First-principles data

Q: What does spin-polarised G₀W₀@HSE06 give for SrNi$_{4}$O$_{8}$ (R$\bar{3}$m) (start: HSE06)?
A: The HSE06+G0W0 offset of the lowest empty d level above the conduction band minimum is 0.00 eV.

Task: estimate the spin-polarised G₀W₀@HSE06 result for CaMn$_{2}$As$_{2}$ (P$\bar{3}$m1) (start: HSE06).
Answer: HSE06+G0W0 offset of the lowest empty d level above the conduction band minimum 0.00 eV

Task: estimate the spin-polarised G₀W₀@HSE06 result for MgMn$_{2}$SnO$_{6}$ (R3) (start: HSE06).
Answer: HSE06+G0W0 offset of the lowest empty d level above the conduction band minimum 0.00 eV

Task: estimate the spin-polarised G₀W₀@HSE06 result for ZrV$_{2}$O$_{6}$ (Cm) (start: HSE06).
Answer: HSE06+G0W0 offset of the lowest empty d level above the conduction band minimum 0.00 eV